With PET-MAD-S 1.6 (machine-learned potential), we obtain for LiC (Immm, #71) (+1.5% [001] uniaxial strain) an energy relative to the unstrained cell of 0.624 meV/atom and a uniaxial stress, positive in tension of 1.174 GPa.
With PET-OMat-S (machine-learned potential), we obtain for a 2D form of MoReSe₄ (isotropic in-plane strain of +1.5%) an energy relative to the unstrained cell of 4.225 meV/atom and a mean in-plane stress, positive in tension of 1.452 N/m.
With bond-order (force field), we obtain for CdZn₂Te₃ (C222₁, #20) ((100) plane strained biaxially by +1.5%) an energy relative to the unstrained cell of 2.392 meV/atom and a mean in-plane stress, positive in tension of 0.851 GPa.
With EAM (force field), we obtain for PtAg₃ (Pm3̄m, #221) ((001) plane strained biaxially by +0.75%) an energy relative to the unstrained cell of 0.654 meV/atom and a mean in-plane stress, positive in tension of 0.856 GPa.
Calculations on Al₃NPAs (P3m1, #156) ((0001) plane strained biaxially by +1%) with DFT (PBE) yield an energy relative to the unstrained cell of 1.913 meV/atom and a mean in-plane stress, positive in tension of 1.750 GPa.
Calculations on TiNbN₂ (P4/mmm, #123) ((001) plane strained biaxially by -0.8%) with PET-OMAD-S (machine-learned potential) yield an energy relative to the unstrained cell of 2.575 meV/atom and a mean in-plane stress, positive in tension of -5.265 GPa.
With PBE+D3(BJ), we obtain for TiSnS4 (P3m1) (-1.5% uniaxial strain along [11-20]) an energy relative to the unstrained cell of 2.017 meV/atom and a uniaxial stress, positive in tension of -2.011 GPa.
With PET-OMAD-S (machine-learned potential), we obtain for ZrW₂MoN₄ (P2/m, #10) ((001) plane strained biaxially by -2%) an energy relative to the unstrained cell of 16.13 meV/atom and a mean in-plane stress, positive in tension of -13.15 GPa.
Calculations on W₃MoS₈ (Imm2, #44) (under +2.25% shear between [100] and [010]) with PET-MAD-S 1.6+D3(BJ) (machine-learned potential) yield an energy relative to the unstrained cell of 0.420 meV/atom and a shear stress of 0.294 GPa.
Calculations on InAl₂P₃ (Pmm2, #25) ((010) plane strained biaxially by -2.4%) with MACE-MPA-0 (machine-learned potential) yield an energy relative to the unstrained cell of 13.68 meV/atom and a mean in-plane stress, positive in tension of -4.038 GPa.
Calculations on wurtzite gallium nitride (+0.5% [112̄0] uniaxial strain) with GFN1-xTB (tight binding) yield an energy relative to the unstrained cell of 0.151 meV/atom and a uniaxial stress, positive in tension of 0.748 GPa.
With SevenNet-0 (machine-learned potential), we obtain for Cs₂IBr (Fm3̄m, #225) ((001) in-plane biaxial strain of +1.6%, no out-of-plane cell relaxation) an energy relative to the unstrained cell of 1.495 meV/atom and a mean in-plane stress, positive in tension of 0.324 GPa.
Calculations on Mg₃CdZn₄O₈ (Pm, #6) ((001) in-plane biaxial strain of +3%, no out-of-plane cell relaxation) with MACE-MPA-0+D3(BJ) (machine-learned potential) yield an energy relative to the unstrained cell of 18.00 meV/atom and a mean in-plane stress, positive in tension of 7.107 GPa.
Calculations on HgZn₃Se₂Te₂ (Pmm2, #25) (+0.5% [100] uniaxial strain) with DFT (PBEsol) yield an energy relative to the unstrained cell of 0.099 meV/atom and a uniaxial stress, positive in tension of 0.299 GPa.
With PBE+D3(BJ), we obtain for H2CdO2 (P-3m1) (+1% biaxial strain in the (0001) plane) an energy relative to the unstrained cell of 0.801 meV/atom and a mean in-plane stress, positive in tension of 1.413 GPa.
With DFT (LDA), we obtain for SnSi₄Ge₅ (Cm, #8) (+4.5% [001] uniaxial strain) an energy relative to the unstrained cell of 20.82 meV/atom and a uniaxial stress, positive in tension of 6.700 GPa.
With PET-OMAD-S (machine-learned potential), we obtain for TiSi₂O₆ (C222, #21) ((001) plane strained biaxially by -3%) an energy relative to the unstrained cell of 8.923 meV/atom and a mean in-plane stress, positive in tension of -3.011 GPa.
Calculations on Li₂Sn₂O₅ (Ccc2, #37) (+1% [010] uniaxial strain) with rigid-ion Morse (force field) yield an energy relative to the unstrained cell of 0.223 meV/atom and a uniaxial stress, positive in tension of 0.467 GPa.
With EAM (force field), we obtain for CoNiCu₂ (P4mm, #99) ((001) plane strained biaxially by -2.4%) an energy relative to the unstrained cell of 7.925 meV/atom and a mean in-plane stress, positive in tension of -4.901 GPa.
With DFT (PBE), we obtain for HfZrO4 (P-4m2) (-1.5% biaxial strain in the (001) plane) an energy relative to the unstrained cell of 9.390 meV/atom and a mean in-plane stress, positive in tension of -8.615 GPa.
Calculations on AlPS₄ (aluminum thiophosphate) (P4̄2c, #112) ((001) in-plane biaxial strain of +3%, no out-of-plane cell relaxation) with rev-vdW-DF2 yield an energy relative to the unstrained cell of 9.622 meV/atom and a mean in-plane stress, positive in tension of 2.035 GPa.
Calculations on GaBP₂ (R3m, #160) ((0001) in-plane biaxial strain of -4.5%, no out-of-plane cell relaxation) with rev-vdW-DF2 yield an energy relative to the unstrained cell of 54.72 meV/atom and a mean in-plane stress, positive in tension of -13.15 GPa.
With SevenNet-0+D3(BJ) (machine-learned potential), we obtain for MoSeTe (R3m, #160) (under +4.5% shear between [11̄00] and [0001]) an energy relative to the unstrained cell of 1.642 meV/atom and a shear stress of 0.559 GPa.
With DFT (PBEsol), we obtain for YNbO₄ (yttrium niobate) (I4̄m2, #119) (+1% [110] uniaxial strain) an energy relative to the unstrained cell of 0.469 meV/atom and a uniaxial stress, positive in tension of 1.085 GPa.